Computed values

Bi on Si's site in diamond cubic Si (Fd-3m) (charge 0, spin 1/2, about Td symmetry, nucleus: Si with 4 Si at 2.36 Å, 3.86 Å from the atom with the most spin, mean of 12 alike) was studied in hybrid DFT (HSE06) (remark: the cell is far too small for this state; the isotropic part lacks core polarization), where its principal ²⁹Si hyperfine value (smallest in size) equals 0.30 MHz, its principal ²⁹Si hyperfine value (middle in size) equals 0.36 MHz and its principal ²⁹Si hyperfine value (largest in size) equals -1.43 MHz.